[HSE] SrLa2SnO6 (space group R3), ordering with R3 symmetry, 62% of pairs unlike (remark: doubtful: a label or description may not fit the structure that was computed): relative energy vs. the R3 ordering with 71% heteroatomic pairs = -7.523 meV atom⁻¹